First-principles data

Compound, Case, Functional, Remark, Result
α-cristobalite SiO₂(101) surface with 4.9 single silanol groups per nm², "band of the rock of CH3 bonded to N (the 3rd highest in wavenumber of 5 such; 2 modes per cell) at the reacting site after the step O-H* + SiMe2(NMe2)2 → O-SiMe(NMe2)2* + CH4, 1.6 nm² surface cell", r2SCAN+rVV10, such values missed their lab check in r2SCAN+rVV10; the product may have lower forms, mean harmonic wavenumber weighted by IR intensity 1174 cm-1; harmonic vibrational frequency upon H-to-D isotopic substitution 941 cm-1
"Si(100)-(2×1):H,NH₂ (one of each per dimer, NH₂ at the same end of every dimer in a row)", "band of the antisymmetric N-H stretch of NH2 bonded to Si (4 modes per cell), 1.2 nm² surface cell", rev-vdW-DF2, -, mean harmonic wavenumber weighted by IR intensity 3455 cm-1
β-Si₃N₄, "carbon atom occupying a silicon lattice site adjacent to an oxygen atom occupying a nitrogen lattice site, charge -2, C1 symmetry, local vibrational mode: the highest of 2 found about its light atoms, an asymmetric Si-O-Si stretch", DFT (r2SCAN), may lie within the host's longitudinal optical band, ω_harm 1169 cm-1